Calculations on antiperovskite La3PbC (r2SCAN structure) with HSE06 + Boltzmann transport with a constant mean free path (remark: the same calculation in r2SCAN missed its lab check) yield a 295 K Hall concentration (unsigned, from the mean Hall coefficient) of 0.760 ×10²² cm⁻³ and a Hall mobility at 295 K divided by the mean free path in nm of 3.22 cm²/Vs.

Calculations on ScIr3B4 [P63/m] (r2SCAN structure) with r2SCAN + spin-orbit coupling + Boltzmann transport with a constant mean free path (remark: the same calculation in r2SCAN missed its lab check) yield a 295 K Hall concentration (unsigned, from the mean Hall coefficient) of 0.226 ×10²² cm⁻³ and a Hall mobility at 295 K divided by the mean free path in nm of 4.03 cm²/Vs.

Calculations on ZrSiTe (zirconium silicon telluride) [P4/nmm, No. 129] (r2SCAN structure) with r2SCAN + spin-orbit coupling + Boltzmann transport with a constant mean free path (remark: the same calculation in r2SCAN missed its lab check; without dispersion, so weakly bound layers or chains may lie too far apart; so anisotropic that a polycrystal's value can lie far from the mean) yield a 295 K Hall concentration (unsigned, from the mean Hall coefficient) of 0.668 ×10²² cm⁻³ and a Hall mobility at 295 K divided by the mean free path in nm of 3.16 cm²/Vs.

With r2SCAN + Boltzmann transport with a constant mean free path, we obtain for NbBe12 [I4/mmm, No. 139] (r2SCAN structure) (remark: this method missed its lab check) a 295 K Hall concentration (unsigned, from the mean Hall coefficient) of 1.46 ×10²² cm⁻³ and a Hall mobility at 295 K divided by the mean free path in nm of 2.69 cm²/Vs.

Calculations on beta-tungsten monoboride [Cmcm, No. 63] (r2SCAN structure, axes c < a < b) with r2SCAN + Boltzmann transport with a constant mean free path (remark: this method missed its lab check) yield a 295 K Hall concentration (unsigned, from the mean Hall coefficient) of 7.37 ×10²² cm⁻³ and a Hall mobility at 295 K divided by the mean free path in nm of 1.18 cm²/Vs.

With r2SCAN + Boltzmann transport with a constant mean free path, we obtain for Y3WB7 [Cmcm] (r2SCAN structure, axes a < c < b) (remark: this method missed its lab check; the bands' parts of the mean Hall coefficient nearly cancel, so unequal scattering could change even its sign) a 295 K Hall concentration (unsigned, from the mean Hall coefficient) of 0.228 ×10²² cm⁻³ and a Hall mobility at 295 K divided by the mean free path in nm of 3.98 cm²/Vs.

Calculations on La5Ru3Al2 [I2_13, No. 199] (r2SCAN structure) with PBEsol + Boltzmann transport with a constant mean free path (remark: the same calculation in r2SCAN missed its lab check) yield a 295 K Hall concentration (unsigned, from the mean Hall coefficient) of 1.51 ×10²² cm⁻³ and a Hall mobility at 295 K divided by the mean free path in nm of 1.25 cm²/Vs.

Calculations on LaPd2As2 [I4/mmm] (r2SCAN structure) with r2SCAN + spin-orbit coupling + Boltzmann transport with a constant mean free path (remark: the same calculation in r2SCAN missed its lab check) yield a 295 K Hall concentration (unsigned, from the mean Hall coefficient) of 1.83 ×10²² cm⁻³ and a Hall mobility at 295 K divided by the mean free path in nm of 1.80 cm²/Vs.

Calculations on BaMg2Si2 [I4/mmm, No. 139] (r2SCAN structure) with r2SCAN + Boltzmann transport with a constant mean free path (remark: this method missed its lab check; the bands' parts of the mean Hall coefficient nearly cancel, so unequal scattering could change even its sign) yield a 295 K Hall concentration (unsigned, from the mean Hall coefficient) of 0.710 ×10²² cm⁻³ and a Hall mobility at 295 K divided by the mean free path in nm of 1.36 cm²/Vs.

Calculations on NiRhAs [P4/nmm] (r2SCAN structure) with LAK + Boltzmann transport with a constant mean free path (remark: the same calculation in r2SCAN missed its lab check) yield a 295 K Hall concentration (unsigned, from the mean Hall coefficient) of 2.34 ×10²² cm⁻³ and a Hall mobility at 295 K divided by the mean free path in nm of 0.907 cm²/Vs.

Calculations on LaSn [Cmcm, No. 63] (r2SCAN structure, axes c < a < b) with r2SCAN + spin-orbit coupling + Boltzmann transport with a constant mean free path (remark: the same calculation in r2SCAN missed its lab check; so anisotropic that a polycrystal's value can lie far from the mean) yield a 295 K Hall concentration (unsigned, from the mean Hall coefficient) of 2.09 ×10²² cm⁻³ and a Hall mobility at 295 K divided by the mean free path in nm of 1.27 cm²/Vs.

Calculations on ZrMoSi [Pnma, No. 62] (r2SCAN structure, axes b < a < c) with r2SCAN + spin-orbit coupling + Boltzmann transport with a constant mean free path (remark: the same calculation in r2SCAN missed its lab check) yield a 295 K Hall concentration (unsigned, from the mean Hall coefficient) of 7.52 ×10²² cm⁻³ and a Hall mobility at 295 K divided by the mean free path in nm of 0.372 cm²/Vs.

With LAK + Boltzmann transport with a constant mean free path, we obtain for antiperovskite La3AlN [Pm-3m] (r2SCAN structure) (remark: the same calculation in r2SCAN missed its lab check; without dispersion, so weakly bound layers or chains may lie too far apart) a 295 K Hall concentration (unsigned, from the mean Hall coefficient) of 1.32 ×10²² cm⁻³ and a Hall mobility at 295 K divided by the mean free path in nm of 1.87 cm²/Vs.

Calculations on Hf3AlN [Cmcm] (r2SCAN structure, axes a < c < b) with HSE06 + Boltzmann transport with a constant mean free path (remark: the same calculation in r2SCAN missed its lab check; so anisotropic that a polycrystal's value can lie far from the mean) yield a 295 K Hall concentration (unsigned, from the mean Hall coefficient) of 1.15 ×10²² cm⁻³ and a Hall mobility at 295 K divided by the mean free path in nm of 3.46 cm²/Vs.

With r2SCAN + spin-orbit coupling + Boltzmann transport with a constant mean free path, we obtain for Ca2Hg [Pnma] (r2SCAN structure, axes b < a < c) (remark: the same calculation in r2SCAN missed its lab check; so anisotropic that a polycrystal's value can lie far from the mean) a 295 K Hall concentration (unsigned, from the mean Hall coefficient) of 0.434 ×10²² cm⁻³ and a Hall mobility at 295 K divided by the mean free path in nm of 5.25 cm²/Vs.

Calculations on LuPdSn [P-62m, No. 189] (r2SCAN structure) with r2SCAN + spin-orbit coupling + Boltzmann transport with a constant mean free path (remark: the same calculation in r2SCAN missed its lab check; so anisotropic that a polycrystal's value can lie far from the mean) yield a 295 K Hall concentration (unsigned, from the mean Hall coefficient) of 0.720 ×10²² cm⁻³ and a Hall mobility at 295 K divided by the mean free path in nm of 3.88 cm²/Vs.

Calculations on half-Heusler HfRuSb (r2SCAN structure) with r2SCAN + spin-orbit coupling + Boltzmann transport with a constant mean free path (remark: the same calculation in r2SCAN missed its lab check) yield a 295 K Hall concentration (unsigned, from the mean Hall coefficient) of 2.76 ×10²² cm⁻³ and a Hall mobility at 295 K divided by the mean free path in nm of 2.11 cm²/Vs.

With HSE06 + Boltzmann transport with a constant mean free path, we obtain for LiAg2Ge [Fm-3m, No. 225] (r2SCAN structure) (remark: the same calculation in r2SCAN missed its lab check) a 295 K Hall concentration (unsigned, from the mean Hall coefficient) of 3.03 ×10²² cm⁻³ and a Hall mobility at 295 K divided by the mean free path in nm of 1.77 cm²/Vs.

Calculations on VIr3 [Pm-3m] (r2SCAN structure) with r2SCAN + Boltzmann transport with a constant mean free path (remark: this method missed its lab check; the bands' parts of the mean Hall coefficient nearly cancel, so unequal scattering could change even its sign) yield a 295 K Hall concentration (unsigned, from the mean Hall coefficient) of 20.2 ×10²² cm⁻³ and a Hall mobility at 295 K divided by the mean free path in nm of 0.288 cm²/Vs.

With LAK + Boltzmann transport with a constant mean free path, we obtain for LaCu2Si2 [I4/mmm, No. 139] (r2SCAN structure) (remark: the same calculation in r2SCAN missed its lab check) a 295 K Hall concentration (unsigned, from the mean Hall coefficient) of 1.86 ×10²² cm⁻³ and a Hall mobility at 295 K divided by the mean free path in nm of 2.16 cm²/Vs.

Calculations on face-centered cubic gold (r2SCAN structure) with r2SCAN + Boltzmann transport with a constant mean free path (remark: this method missed its lab check) yield a 295 K Hall concentration (unsigned, from the mean Hall coefficient) of 8.93 ×10²² cm⁻³ and a Hall mobility at 295 K divided by the mean free path in nm of 0.820 cm²/Vs.

Calculations on ZrIrSn [P-62c, No. 190] (r2SCAN structure) with LAK + Boltzmann transport with a constant mean free path (remark: the same calculation in r2SCAN missed its lab check; so anisotropic that a polycrystal's value can lie far from the mean) yield a 295 K Hall concentration (unsigned, from the mean Hall coefficient) of 0.443 ×10²² cm⁻³ and a Hall mobility at 295 K divided by the mean free path in nm of 3.60 cm²/Vs.

Calculations on HfBe2 [P6/mmm, No. 191] (r2SCAN structure) with LAK + Boltzmann transport with a constant mean free path (remark: the same calculation in r2SCAN missed its lab check; the lattice has imaginary phonons at 295 K in one or more functionals) yield a 295 K Hall concentration (unsigned, from the mean Hall coefficient) of 3.79 ×10²² cm⁻³ and a Hall mobility at 295 K divided by the mean free path in nm of 1.85 cm²/Vs.

With r2SCAN + spin-orbit coupling + Boltzmann transport with a constant mean free path, we obtain for cubic Laves phase ScIr2 (r2SCAN structure) (remark: the same calculation in r2SCAN missed its lab check; the lattice has imaginary phonons at 295 K in one or more functionals; the mean Hall coefficient's sign depends on the scattering that is assumed) a 295 K Hall concentration (unsigned, from the mean Hall coefficient) of 5.50 ×10²² cm⁻³ and a Hall mobility at 295 K divided by the mean free path in nm of 0.437 cm²/Vs.